First-principles data

At the r²SCAN on r²SCAN+rVV10 geometries level, a surface O atom (bonded to H and 2 Al, and to Fe of the adsorbate; donating 2 H bonds to O; 0.1 Å above the adsorbate-free surface's top heavy atom) beside the adsorbed product of the step Fe(CO)5 → Fe(CO)4* + CO on α-Al2O3 (0001) (hydroxylated, bridging OH: 15.3 nm⁻²) (adsorbed at an areal density of 0.73/nm²) (remark: the product may have lower forms; less sure, as electrons probably drifted into a level that the hole pulls down) shows a final-state Bader charge of O, including the core-hole charge of -0.92 e.
According to RPBE, a 6-atom Pd cluster on Al(111) (unreacted with the surface) (remark: the same calculation in r2SCAN+rVV10 missed its lab check; a larger cell may hold a lower, longer shape; rests on an intact structure that is metastable against reacting with the surface) has an E(heaped or upright) − E(flat-lying) of 1.38 eV.
At the harmonic transition-state theory on rev-vdW-DF2 level, Si3H8* → SiH3SiHSiH3* + H* on a RuSi(110) slab (CsCl type, Ru/Si-terminated) with a preadsorbed O coverage of 12.3 nm⁻² (0.97 nm² surface supercell) (remark: this method missed its lab check on clean surfaces' barriers; the layer has a lower arrangement that the search missed; the barrier may be too high, as the path starts above the reactants' lowest state; the surface itself rearranges; counts from the reactant's rearranged layer; the top may be too high, as its layer is in a higher form than the reactant's; the search may have missed a lower arrangement of the layer; may include a further rebuilding of the surface; a lower path, on which other bonds change too, may exist; any barrier to entering the layer is left out) shows a base-10 logarithm of the reaction probability per incident gas molecule at 300 °C, if not blocked by the layer of -6.1.
At the DFT (r2SCAN) level, Y diffusing by the vacancy mechanism in Al2Cu in I4/mcm, tetragonal (Al sublattice, paired with V_Al, rich limits at the elemental references or the onset of spontaneous vacancy formation, other compounds not considered) (remark: this method missed its lab check; an upper bound; diffusion in real samples may be far faster) shows a Cu-rich activation energy for diffusion via equilibrium vacancies of 1.69 eV and an Al-rich activation energy for diffusion via equilibrium vacancies of 1.93 eV.
At the LDA on r²SCAN+rVV10 geometries level, a shorted capacitor of polar (Pca21) ZrO2 (001) between Mo(110) electrodes (8 cation planes thick, bcc Mo strained to fit the film, abrupt single-domain model, polarization counted from cubic fluorite, with 1/2 F added for each outermost cation at its top interface) (remark: not checked against measurements; such voltages were far off in lab checks, mostly with the wrong sign) shows a V_bi at D = 0 (top electron barrier minus bottom) of 0.09 V.
At the r²SCAN-D4/SMD//B3LYP-D4 level, the aqueous cleavage of the Si-O bond of SiF-O at a bridgehead of the cage Si(OSiH2O)3SiH (a cluster model of SiO2) by F⁻ (1 M etchant, 3 more waters treated explicitly, associative channel) (remark: this method missed its lab check; the change with temperature is unreliable) shows a log₁₀(k_TST/s⁻¹) per bond (80 °C, [etchant] = 1 M) of 4.5.
According to r²SCAN+rVV10, a free-standing β-Ga2O3 (010) slab (C2/m phase) with 10 cation layers (indexed with a = 12.2 Å, b = 3.0 Å, c = 5.8 Å, O adatoms in a peroxo configuration, 3 per 69 Å² cell on each face) (remark: not checked against measurements) has an average bond length d_avg of surface O coordinated to 2 metal atoms of 1.79 angstrom, an average Bader charge on surface O atoms bonded to 2 cations of -1.20 e, an average bond length d_avg of surface O coordinated to 3 metal atoms of 1.93 angstrom, an average Bader charge on surface O atoms bonded to 3 cations of -1.25 e, a mean bond length of peroxide O bound to 1 cation (at the surface) of 1.86 Å and a mean Bader charge of peroxide O bound to 1 cation (at the surface) of -0.57 e.
According to rev-vdW-DF2, the band of the O-H stretch of hydrogen-bonded OH bonded to Si (2 modes per cell) at the reacting site before the step O-H* + SiMe3(NMe2) → O-SiMe3* + HNMe2 on (0001)-oriented β-Si3N4 with 6.0 OH and 6.0 NH surface species per nm² (1.5 nm² supercell) (remark: not checked against measurements) has an I_IR per cell (E ⊥ surface) of 12 km/mol.
At the DFT (r2SCAN) level, an In atom (bonded to 5 O; 3.83 Å from the defect) at an O vacancy holding one H (charge -1; as H on metal; the missing O was bonded to 3 In and 1 Zn; nearest metals In at 1.6 Å, In at 2.0 Å, Zn at 2.1 Å, In at 2.7 Å and In at 3.4 Å) in amorphous In-Ga-Zn oxide (In:Ga:Zn = 5:1:3) (remark: such values missed their lab check, which had only other elements; a learned potential made the glass; it may ionize in a larger cell; metals trap two of the electrons, and in HSE06 such forms are almost never as stable as charge +1) shows a ¹¹⁵In nuclear quadrupole coupling constant (C_Q) of -227 MHz and a quadrupole asymmetry parameter η of 0.27.
At the ωB97X-D3(BJ) level, the transition state of the gas-phase abstraction Ru(EtCp)2 + F → Ru(cyclo[C(CHCH3)CHCHCHCH])(EtCp) + HF (doublet PES) shows a d(C–H) of the breaking bond of 1.32 angstrom, a MBO(C–H) for the breaking bond of 0.54, a r(F–H) for the bond being formed of 1.21 angstrom and a F–H Mayer bond order (forming bond) of 0.40.
According to DFT (PBEsol), the band of the umbrella of CH3 bonded to C (one mode per cell) at the reacting site after the step Pt(MeCp)Me3 → Pt(MeCp)Me2* + Me* on Ru(0001), with a quarter layer of O in hcp hollows (2×2) (1.0 nm² supercell) (remark: not checked against measurements; the product may have lower forms) has an I_IR per cell (E ⊥ surface) of 1.1 km/mol.
According to DFT (r2SCAN), F-43m ZnSe with [As_Se] = 1.4×10²¹ cm⁻³ (6.25% of Se sites) (periodically repeated neutral dopants, lattice constants fixed at the undoped r2SCAN values, no SOC) (remark: the same calculation in HSE06 missed its lab check; the mass is rough, as the band is strongly mixed) has a free-hole optical mass m_opt of 0.697 m0 and an intraband plasma frequency of 1.65 eV.
At the DFT (r2SCAN) level, an In atom (bonded to 6 O at 2.09 to 2.58 Å) in amorphous In-Ga oxide (In:Ga = 1:2) (defect-free, quenched sample 4) (remark: such values missed their lab check, which had only other elements; a learned potential made the glass) shows a ¹¹⁵In nuclear quadrupole coupling constant (C_Q) of 296 MHz and a quadrupole asymmetry parameter η of 0.33.
According to r²SCAN+rVV10, interstitial Ni in rhombohedral Sb2Te3 in R-3m has a Q_Bader(Ni), q = 0 of -0.05 e.
According to RPBE//r²SCAN+rVV10, the reaction AlCl3(g) → AlCl2* + Cl* (dissociative adsorption) at the two atoms of one dimer (bare Si and bare Si) on 3C-SiC(001)-2×1 with H on all other surface sites (surface cell area 1.52 nm²) (remark: r2SCAN+rVV10 missed its lab check on barriers; a higher saddle may lie on the way; the saddle covers only a later part of the step; the saddle covers only part of the step) has a barrier for the reverse reaction of 0.05 eV.
At the HSE06 on r²SCAN geometries level, an In atom (bonded to 6 O; 2.71 Å from the defect) at interstitial H (charge +1; as a hydroxyl; nearest metals In at 2.6 Å, In at 2.7 Å, In at 2.7 Å, Ga at 2.8 Å and In at 3.0 Å) in amorphous indium gallium zinc oxide with an atomic ratio of In:Ga:Zn = 3:2:1 (remark: such values missed their lab check, which had only other elements; a learned potential made the glass; the sign means little, as η is near 1) shows a ¹¹⁵In nuclear quadrupole coupling constant (C_Q) of -217 MHz.
According to r²SCAN with half a core hole, an O atom (neighbours Ga at 1.88 Å (which has 4 O), Ga at 1.91 Å (4 O), Zn at 1.91 Å (3 O); 2.35 Å from the defect) at an O vacancy (charge +2; the missing O was bonded to 1 Ga and 3 Zn; nearest metals Ga at 2.1 Å, Zn at 2.2 Å, Zn at 2.3 Å, Zn at 2.4 Å and Zn at 3.7 Å) in amorphous Ga-Zn mixed oxide with a molar Ga-to-Zn ratio of 1:1 (remark: such values missed their lab check; a learned potential made the glass) has an O K-edge onset energy relative to that of the same atom in the defect-free cell of -0.05 eV and a ΔE_centroid (O K-edge XAS, relative to the same atom without the defect) of 0.04 eV.
According to DD-RSH-CAM, Co_Mg in ordered Mg0.5Zn0.5Se in P-4m2, tetragonal (ordered alloy) (remark: this method missed its lab check) has a single stable charge state of the dopant of 0.00 e.
According to DFT (r2SCAN), interstitially incorporated Pd in amorphous TaB2 (initially placed in the largest voids and relaxed, averaged over sites) (remark: a learned potential made the glass) has a net atomic charge of Pd at its resting site from Bader analysis of -0.54 e, a volume enclosed by the zero-flux surfaces around Pd at its equilibrium site of 14.5 Å³, a magnetic moment of Pd at rest of 0 μ_B and a separation of the palladium atom from its closest neighbor in the relaxed state of 2.08 angstrom.
According to r²SCAN+rVV10//rev-vdW-DF2, CH2CHCHCH2 adsorbed on Hf/N-terminated HfN(100) (remark: the same calculation in rev-vdW-DF2 missed its lab check) has an adsorption energy E_ads (negative = bound) of -2.96 eV and a formation energy referenced to gas-phase CH4 and H2 of 2.39 eV.
At the RPBE//rev-vdW-DF2 level, the surface step Ir(acac)3* → Ir(acac)2* + acac* on a slab of Ir(111) carrying 3.1 preadsorbed C2H5 per nm² (1.61 nm² cell, acac: acetylacetonate) (remark: DFT didn't follow the whole path; the reactant is unbound in this method, so this means little) shows a forward barrier E_a,fwd, referenced to the adsorbed reactant of 2.07 eV.
According to r²SCAN+rVV10, a bilayer of α-In2Se3-type In2Te3 (fourfold side down) with its upper layer shifted 7/12 of the cell's long diagonal from AbBcA AcCbA stacking (sites lettered from the bottom, anions in capitals, AbBcA BaAcB is at 1/3) (remark: not checked against measurements; rough, as the gap is nearly or fully closed; a layer's own planes slip at some shifts, so it may keep its form only by symmetry) has an energy relative to AbBcA BaAcB stacking of 12.36 meV per unit cell, a d_int (distance between the layers' facing atomic planes) of 3.372 angstrom and a ΔV (top vacuum − bottom vacuum) of -1855.9 mV.
According to HISS, a normal Si-O bond in the near-interface region of SiO2 on GaN(1-100) (1.3 Å into the amorphous SiO2 from interface 1, total charge 0, reaction: Si-O + H2O → Si-OH + H-O) (remark: one path at one site in one model; the bonds that change differ from those named; may include a change elsewhere in the stack; not checked against measurements) has a forward reaction barrier of 2.26 eV, a reverse energy barrier of 2.87 eV and a reaction energy, ΔE of -0.60 eV.
At the rev-vdW-DF2 level, a layer of atomic F on the N-terminated ε-TaN(10-11) surface (9.5 F atoms/nm²) (remark: this method missed its lab check on pure metals) shows an average binding energy per F with μ_F = E(HF, g) − ½ E(H2, g), negative if exothermic of -1.86 eV.
At the harmonic transition-state theory on r²SCAN+rVV10//rev-vdW-DF2 level, the dissociation of adsorbed COOH into adsorbed COH and O on Rh(100) (remark: the same calculation in rev-vdW-DF2 missed its lab check on barriers) shows a base-10 logarithm of the forward reaction rate constant in s⁻¹ at 200 °C of 1.8, a base-10 logarithm of the forward reaction rate constant in s⁻¹ at 300 °C of 3.8, a base-10 logarithm of the forward reaction rate constant in s⁻¹ at 400 °C of 5.3 and a common logarithm of the rate constant of the back reaction in s⁻¹ per site, at 300 °C and unit coverages of 2.0.
According to RPBE//r²SCAN+rVV10, the reaction O-H* + O-Ti(OtBu)3* → (O)2Ti(OtBu)2* + tBuOH (later ligand exchange; following O-H* + Ti(OtBu)4 → O-Ti(OtBu)3* + tBuOH; the grafted Ti is bonded to one O and one OH of the surface) on anatase TiO2(001) with a terminal hydroxyl coverage of 4.7 OH/nm² (surface cell area 1.28 nm²) (remark: r2SCAN+rVV10 missed its lab check on barriers) has an activation energy of 0.25 eV and a reverse activation energy from the adsorbed products of 0.06 eV.
According to hybrid DFT (HSE06), Cu interstitial near the amorphous Al2O3/amorphous InGa3Zn2O8 interface (distance to interface 2 = 1.0 Å, in a-InGa3Zn2O8, CN(O) = 4 at q = +3, CN(O) = 2 at q = +1) (remark: one site in one model; the glass itself may hold the carrier; includes a wider rearrangement of the stack; the defect moves or rebonds away from this site; not converged with the cell's size; includes rebonding) has a vertical charge transition level above the VBM of amorphous InGa3Zn2O8 (charge +1 → +2) of 0.16 eV, an E_rel (q: +1 → +2, after the vertical transition) of 2.46 eV and a mass-weighted distortion ΔQ (+2/+1) of 12.7 amu^½ Å.
At the DFT (r2SCAN) level, an O atom (bonded to 2 Ga and 1 Zn; 3.90 Å from the defect) at an O vacancy (charge 0; the missing O was bonded to 2 Ga and 1 Zn; nearest metals Ga at 1.5 Å, Ga at 1.6 Å, Zn at 2.4 Å, Zn at 3.1 Å and Ga at 3.2 Å) in amorphous Ga-Zn mixed oxide with a molar Ga-to-Zn ratio of 2:1 (remark: such values missed their lab check; a learned potential made the glass) shows a ¹⁷O QCC (C_Q) of 5.71 MHz and a quadrupole asymmetry parameter η of 0.61.
At the DD-PBE0 on HSE06 geometries level, the (Sc_Hf + Mg_Hf) complex in monoclinic HfO2 in P2_1/c, monoclinic (charge 0, spin 1/2, about C1 symmetry, nucleus: Sc with 7 O at 2.10 to 2.28 Å, part of the defect, 2.28 Å from the atom with the most spin) shows a net unpaired spin inside the atomic Voronoi polyhedron of -0.004 electrons.
At the ωB97X-D3(BJ) level, the pre-reactive complex for the oxidative addition reaction RhCl(PF3) + HBr → RhHBrCl(PF3) in the gas phase (2S+1 = 3) shows a distance between the Br and H atoms whose bond is broken in the reaction of 1.45 angstrom, a Br–H Mayer BO (bond cleaved in the reaction) of 0.87, a r(Rh–Br) for the bond made in the reaction of 2.73 angstrom, a Mayer bond order (MBO) of the Rh–Br bond created during the reaction of 0.37, a r(Rh–H) for the bond made in the reaction of 2.69 angstrom and a Mayer bond order (MBO) of the Rh–H bond created during the reaction of 0.00.
According to r²SCAN+rVV10, one H2O molecule on a suspended h-BN monolayer with an H-passivated 13-atom hole (three rings sharing one B), one H on each of its 9 rim atoms (remark: r2SCAN+rVV10 missed its lab check on the few such cases measured) has a physical adsorption energy (negative = energetically favorable) of -0.320 eV and a permeation barrier from the physisorbed state of 0.031 eV.
At the HSE06 (relaxed in HSE06) level, an O vacancy in amorphous In-Zn oxide (In:Zn = 1:2) (mean over sites) (remark: a learned potential made the glass; not checked against measurements; the RPA puts such levels lower in energy; leaves out sites that trap nothing, so probably too deep for the whole film; some of its traps are shallow in r2SCAN, and may ionise in a larger cell) shows a (0/2+) defect level below the bottom of the conduction band of -0.28 eV.